| crystal | symmetry | case | functional | remark | result | measured |
|---|---|---|---|---|---|---|
| Ge<sub>2</sub>InGaTe<sub>5</sub> | P3m1, no. 156 | at p = 3 GPa | rVV10 | - | density of states at the Fermi level 0.381 states/eV per atom | - |
| MnCo | P4/mmm, no. 123 | ε<sub>biax</sub> = -3% in the (110) plane | WC | - | density of states at the Fermi level 1.064 states/eV per atom; mean Fermi velocity 3.695 10⁵ m/s; spin polarisation near the Fermi level 34.13 %; largest spin moment on one atom 0.798 μB | - |
| Zr<sub>4</sub>In<sub>2</sub>BO | P-3m1, no. 164 | at p = 8 GPa | RPBE | - | density of states at the Fermi level 0.551 states/eV per atom | - |
| ordered GaTe<sub>0.5</sub>S<sub>0.5</sub> | R-3m, no. 166 | - | r2SCAN+rVV10 | - | density of states at the Fermi level 0.415 states/eV per atom; mean Fermi velocity 9.647 10⁵ m/s | - |
| B<sub>4</sub>C<sub>2</sub>Ge | R3m, no. 160 | at p = 3 GPa | DFT-r2SCAN | doubtful | density of states at the Fermi level 0.182 states/eV per atom | - |
| diamond cubic Sn | - | at p = 2 GPa | DFT-PBE | - | density of states at the Fermi level 0.054 states/eV per atom | - |
| Pb<sub>2</sub>TiRuO<sub>6</sub> | I4/m, no. 87 | - | DFT-r2SCAN | - | density of states at the Fermi level 0.242 states/eV per atom; spin polarisation near the Fermi level -100 %; largest spin moment on one atom 1.111 μB | - |
| IrPd3 | P-6m2 | at 2 GPa | DFT-PBEsol | - | density of states at the Fermi level 1.734 states/eV per atom | - |
| WMn | Cmmm | - | rSCAN | - | density of states at the Fermi level 0.876 states/eV per atom; mean Fermi velocity 4.515 10⁵ m/s; spin polarisation near the Fermi level -7.25 %; largest spin moment on one atom 2.581 μB | - |
| SnReS<sub>3</sub>Se | P3m1, no. 156 | - | DFT-PBE | - | density of states at the Fermi level 0.405 states/eV per atom; spin polarisation near the Fermi level 66.16 %; largest spin moment on one atom 0.812 μB | - |
| WNbS<sub>2</sub>Te<sub>2</sub> | P3m1, no. 156 | ε_[11-20] = -3%, uniaxial | rVV10 | - | density of states at the Fermi level 0.877 states/eV per atom; energy relative to the unstrained cell 8.662 meV/atom; uniaxial stress, positive in tension -3.953 GPa | - |
| TaZn<sub>2</sub> | Fd-3m, no. 227 | ε_[111] = -1%, uniaxial | DFT-PBE | - | density of states at the Fermi level 0.388 states/eV per atom; energy relative to the unstrained cell 1.249 meV/atom; uniaxial stress, positive in tension -2.422 GPa | - |
| Hf3Zr2N5 | C2/m | -0.8% uniaxial strain along [001] | optB88-vdW | - | density of states at the Fermi level 0.304 states/eV per atom | - |
| CoSn | P6<sub>3</sub>/mmc, no. 194 | - | WC | - | density of states at the Fermi level 0.775 states/eV per atom; mean Fermi velocity 4.434 10⁵ m/s; spin polarisation near the Fermi level -35.33 %; largest spin moment on one atom 0.815 μB | - |
| MnTe | P6<sub>3</sub>/mmc, no. 194 | at p = 4 GPa | DFT (LDA) | - | density of states at the Fermi level 1.226 states/eV per atom; mean Fermi velocity 2.336 10⁵ m/s; spin polarisation near the Fermi level -31.65 %; largest spin moment on one atom 1.444 μB | MnTe (NiAs type, P63/mmc) at ambient pressure: ordered moment = 5 μB (for Mn) |
| WSbI | P-6m2 | - | r2SCAN+rVV10 | - | density of states at the Fermi level 0.824 states/eV per atom | - |
| InP | P4/nmm | - | PBE+D3(BJ) | doubtful | density of states at the Fermi level 0.240 states/eV per atom; mean Fermi velocity 3.695 10⁵ m/s | - |
| TiBiRu<sub>2</sub>O<sub>6</sub> | R3, no. 146 | - | revPBE | - | density of states at the Fermi level 1.090 states/eV per atom | - |
| Hf2Si3Ge5 | I-4m2 | - | DFT-PBEsol | - | density of states at the Fermi level 0.300 states/eV per atom | - |
| W | - | - | DFT-PBE | - | density of states at the Fermi level 0.442 states/eV per atom; mean Fermi velocity 8.085 10⁵ m/s; shear modulus (Hill average) 150.1 GPa; Young's modulus (Hill average) 387.3 GPa; elastic constant C11 518.5 GPa; elastic constant C12 201.7 GPa | shear modulus = 150 GPa (approximate), Young's modulus = 411 GPa (bcc), C11 = 501 GPa (cubic, single crystal, 293 K), C12 = 205 GPa (single crystal, 293 K) |
| Ag<sub>2</sub>Cl | P-3m1, no. 164 | - | DFT-r2SCAN | - | density of states at the Fermi level 0.161 states/eV per atom; mean Fermi velocity 8.926 10⁵ m/s | - |
| NiCuAl | P3m1 | +1.2% biaxial strain in the (10-10) plane | DFT-PBEsol | - | density of states at the Fermi level 0.505 states/eV per atom; mean Fermi velocity 5.208 10⁵ m/s; energy relative to the unstrained cell 2.584 meV/atom; mean in-plane stress, positive in tension 2.843 GPa | - |
| Zn2SbI | P-6m2 | on the lattice of Zn2AsI | DFT-PBEsol | - | density of states at the Fermi level 0.308 states/eV per atom; mean Fermi velocity 7.943 10⁵ m/s | - |
| PbVCO | P3m1, no. 156 | fixed PbSnCO cell | rev-vdW-DF2 | - | density of states at the Fermi level 0.617 states/eV per atom; mean Fermi velocity 2.380 10⁵ m/s | - |
| LiAuSb | F-43m, no. 216 | ε_[110] = +3%, uniaxial | DFT-PBE | - | density of states at the Fermi level 0.439 states/eV per atom; mean Fermi velocity 7.629 10⁵ m/s; energy relative to the unstrained cell 1.679 meV/atom; uniaxial stress, positive in tension 0.985 GPa | - |
| SrZrSi<sub>2</sub> | Amm2, no. 38 | biaxially strained by +1% in the (001) plane, cell otherwise fixed | DFT-PBEsol | - | density of states at the Fermi level 0.526 states/eV per atom; mean Fermi velocity 3.912 10⁵ m/s; energy relative to the unstrained cell 2.958 meV/atom; mean in-plane stress, positive in tension 2.088 GPa | - |
| CaGa<sub>2</sub> | P6/mmm, no. 191 | P-3m1 symmetry prior to optimization | DFT (LDA) | - | density of states at the Fermi level 0.474 states/eV per atom; mean Fermi velocity 6.773 10⁵ m/s | - |
| ordered PbSi<sub>1.5</sub>Ge<sub>2.5</sub> | I-4m2, no. 119 | - | DFT-PBEsol | - | density of states at the Fermi level 0.068 states/eV per atom | - |
| PdPtGeSi | Pm | on the lattice of NiPtGeSi | BLYP | - | density of states at the Fermi level 0.230 states/eV per atom | - |
| WC<sub>2</sub> | P6<sub>2</sub>22, no. 180 | - | DFT (LDA) | - | density of states at the Fermi level 0.312 states/eV per atom | - |
| YNb | Pm-3m | - | DFT-PBE | doubtful | density of states at the Fermi level 2.097 states/eV per atom | - |
| TaZrSi<sub>2</sub> | R-3m, no. 166 | fixed TaNbSi<sub>2</sub> cell | revPBE | - | density of states at the Fermi level 0.588 states/eV per atom; mean Fermi velocity 5.190 10⁵ m/s | - |